First-principles data

We ran HSE06 on r2SCAN geometries on InAs (F-43m) with 6.25% of the As atoms replaced by Sb (1.1×10²¹ cm⁻³) (ordered doping with neutral centers, lattice parameters constrained to undoped r2SCAN+rVV10 values, excluding spin-orbit coupling) (remark: not checked against measurements) and found that its EV(doped) − EV(undoped) with the host cores aligned is 0.064 eV, its remaining spectral weight at the top of the valence band is 97 %, its Sb contribution to the valence band maximum is 10 %, its energy shift of the bottom of the conduction band on doping, with the cores of the host atoms lined up is 0.097 eV, its fraction of spectral weight preserved at the conduction band edge is 98 % and its Sb contribution to the conduction band minimum is 2.8 %.
When GaAlAs2 (P-4m2) with C on 6.25% of the Al sites (6.8×10²⁰ cm⁻³) (ordered alloy, periodic array of neutral dopants, at the undoped r2SCAN lattice, no spin-orbit coupling) is calculated with TASK on r2SCAN geometries (remark: not checked against measurements), the EV(doped) − EV(undoped) with the host cores aligned is 0.017 eV, the remaining spectral weight at the top of the valence band is 98 %, the C contribution to the valence band maximum is 0.6 %, the difference in valence band edge energy between spin channels (minority minus majority) is 0.022 eV, the energy shift of the bottom of the conduction band on doping, with the cores of the host atoms lined up is -0.065 eV and the fraction of spectral weight preserved at the conduction band edge is 91 %.